Calculations on Pt on Mg's site in MgO (Fm-3m) (charge +2, no free-carrier scattering, 1e20 defects/cm³) with PBEsol (partly with r²SCAN force constants) + T-matrix and Boltzmann transport (remark: the same calculation in r2SCAN missed its lab check on dopants that give free carriers; the defect's scattering is probably a little low) yield a reduction of the lattice thermal conductivity at 300 K of 34 % and an added thermal resistivity at 300 K of 9.7 m K/kW.